[HSE06, of the electrons alone, at long wavelengths] cesium zinc orthophosphate (Pna21): refractive index anisotropy (Δn) = 0.011, RI = 1.577
[r2SCAN, of the electrons alone] PdTeO3 (C2/m): refractive index anisotropy (Δn) = 0.340, RI = 2.395
[r2SCAN, of the electrons alone, at long wavelengths] Bi3SbTe2Se4 (R3m): refractive index anisotropy (Δn) = 1.118, RI = 4.538
[r2SCAN, of the electrons alone] Ra2SrI6 (P-62m): refractive index anisotropy (Δn) = 0.043, RI = 2.023
[r2SCAN, of the electrons alone, at long wavelengths] Ti2(CN2)N2 (P-3m1): refractive index anisotropy (Δn) = 0.303, RI = 3.020
[r2SCAN, of the electrons alone, at long wavelengths] K2AuBi (Cmcm): refractive index anisotropy (Δn) = 0.837, RI = 2.846
[r2SCAN, of the electrons alone, at long wavelengths] YB3O6 (Ibam): refractive index anisotropy (Δn) = 0.041, RI = 1.752
[r2SCAN, of the electrons alone, at long wavelengths] OsAsP (Pmn21): refractive index anisotropy (Δn) = 0.508, RI = 4.119
[r2SCAN, of the electrons alone, at long wavelengths] CsTlBi2S4 (Pm): refractive index anisotropy (Δn) = 0.457, RI = 2.931
[r2SCAN, of the electrons alone, at long wavelengths] scandium thiophosphate (P4/nbm): refractive index anisotropy (Δn) = 0.563, RI = 2.514
[HSE06, of the electrons alone, at long wavelengths] LaMoBO6 (P21): refractive index anisotropy (Δn) = 0.039, RI = 1.908
[r2SCAN, of the electrons alone, at long wavelengths] KNi2S3 (R-3m): refractive index anisotropy (Δn) = 1.663